Simulation summary

At the DFT-HSE06 level, the point defect V_{Fe}^0 (site 1 of 2) in AlFe6Ge (space group P-6m2) (24-atom host supercell) shows a density of states within about 0.4 eV of the Fermi level of 0.376 states/eV per atom, a spin polarisation near the Fermi level of -35.63 %, a net spin moment of the cell of 46.91 μB and a largest spin moment on one atom of 3.003 μB.
At the DFT-r2SCAN level, WRuNi2 (space group P4/mmm) shows an elastic constant C33 of 404.1 GPa, an elastic constant C44 of 171.3 GPa, a Poisson's ratio (Hill average) of 0.298, a longitudinal speed of sound in a polycrystal of 5.912 km/s, a transverse speed of sound in a polycrystal of 3.171 km/s and an elastic Debye temperature of 454.4 K.